Simulation summary

Compound, Symmetry, Case, Method, Remark, Result
(10-10) wurtzite CdTe surface, P6_3mc, 7.9-Å-thick slab, WC, doubtful: it includes the strain energy of another functional's geometry, surface formation energy 0.30 J/m²
(111) L12 Ag3In surface, -, 7.2-Å-thick slab, PBE, -, DOS near EF (about ±0.2 eV) 0.463 states/eV per atom
(001) CoCu2 surface, I4/mmm, 5.5-Å-thick slab, PBEsol, -, mean NN distance 2.459 angstrom; distance between the top and bottom atomic planes of the slab 3.561 angstrom; shortest nearest-neighbor distance 2.459 angstrom
Mo2S2SeTe, P3m1, "neutral point defect Se_Mo (next to 3 S and 3 Te), 24-atom supercell, referenced to the pure elements", SevenNet-0 (machine-learned potential), doubtful: it includes the strain energy of another functional's geometry, defect formation enthalpy ΔHf 3.34 eV
Bi4Sb2Te3S6, -, ultrathin sheet, PBEsol, -, CBM effective mass 0.14 m_e
C54 TiGe2, Fddd, -, PBE, -, DOS near EF (about ±0.2 eV) 0.370 states/eV per atom
dhcp Pd, -, -, r2SCAN+rVV10, -, DOS near EF (about ±0.2 eV) 2.026 states/eV per atom; mean Fermi speed 2.459 10⁵ m/s
(110) L10 NiPd surface, -, 3.8-Å-thick slab, PBE, -, work function 4.78 eV
SrSnP, P4/nmm, "(100) surface, 10.8 Å film", PBEsol, -, work function 3.57 eV
2H-WS2, -, "ultrathin sheet, 4 monolayers", optB88-vdW, -, cleaving energy 0.46 J/m²
VSi2, -, "film, in (0001) orientation,, around 8 angstroms thick, outermost vanadium swapped out for tantalum", PW91, -, DOS near EF (about ±0.2 eV) 0.712 states/eV per atom
(110) ScTaO4 surface, I4_1md, 7.1-Å-thick slab, PBE, doubtful: it includes the strain energy of another functional's geometry, surface formation energy 0.99 J/m²